InGaZnO₄ (amorphous, quench rate = 3 K/ps), O atom (bonded to 2 In, 1 Ga and 1 Zn; 3.67 Å from the defect) at an O vacancy holding one H (charge -1; as H on metal; the missing O was bonded to 2 In and 1 Zn; nearest metals In at 1.8 Å, In at 1.8 Å, Zn at 2.0 Å, Ga at 3.0 Å and Ga at 3.4 Å) by DFT-r2SCAN (remark: such values missed their lab check; a learned potential made the glass; metals trap two of the electrons, and in HSE06 such forms are almost never as stable as charge +1) -> ¹⁷O quadrupole coupling constant (C_Q) 2.96 MHz, electric field gradient asymmetry parameter 0.33